DFT results

monoclinic stannous sulfate (SnSO₄) (space group P2₁/m, #11) / the Bethe-Salpeter equation (on r2SCAN's bands) / lowest singlet exciton binding energy from the Bethe–Salpeter equation: 0.668 eV / energy separation from S1 to the first bright excitonic state: 0.000 meV / offset above S1 of the lowest singlet exciton that is not optically dark: 0.000 meV / first bright exciton's total oscillator strength: 5.20 per nm³ / lowest bright exciton oscillator strength for optimally polarised light: 15.6 per nm³ / singlet–triplet exchange splitting of the lowest exciton: 1054.1 meV
rhombohedral C₃H₃O₃N₃ (space group R32, #155) / the Bethe-Salpeter equation (on r2SCAN's bands) / lowest singlet exciton binding energy from the Bethe–Salpeter equation: 3.017 eV / energy separation from S1 to the first bright excitonic state: 1448 meV / singlet–triplet exchange splitting of the lowest exciton: 351.9 meV
cubic CaCs₂GeBr₆ (space group Fm-3m, #225) / the Bethe-Salpeter equation (on r2SCAN's bands) / lowest singlet exciton binding energy from the Bethe–Salpeter equation: 0.478 eV / energy separation from S1 to the first bright excitonic state: 0.000 meV / singlet–triplet exchange splitting of the lowest exciton: 859.2 meV
cubic Na₁₆O₇ (space group Fm-3m, #225), gap: G0W0 / the Bethe-Salpeter equation (on r2SCAN's bands) / lowest singlet exciton binding energy from the Bethe–Salpeter equation: 0.308 eV / first bright exciton's total oscillator strength: 4.49 per nm³ / lowest bright exciton oscillator strength for optimally polarised light: 4.5 per nm³ / singlet–triplet exchange splitting of the lowest exciton: 327.7 meV